First-principles data

We ran r²SCAN on neutral Pd(La) in BLa₂Pd₆ in No. 164 (27-atom cell, from the pure elements) and found that its defect formation enthalpy ΔH_f is 2.80 eV.
We ran HSE on neutral Vac(Si) (site 3 of 7) in ordered Ge₀.₁₈₇₅Si₀.₈₁₂₅ in No. 1 (32-atom cell, Si-rich) (remark: doubtful: it includes the strain energy of another functional's geometry) and found that its defect formation enthalpy ΔH_f is 4.00 eV.
When neutral Vac(P) (site 6 of 7) in B₃Ga₄P₇ in No. 8 (42-atom cell, from the pure elements) is calculated with GGA-PBEsol, the defect formation enthalpy ΔH_f is 2.68 eV.
When neutral Bᵢ in CrPd₉Ta₂ in No. 123 (24-atom cell, from the pure elements) is calculated with GGA-PBEsol, the defect formation enthalpy ΔH_f is 1.18 eV.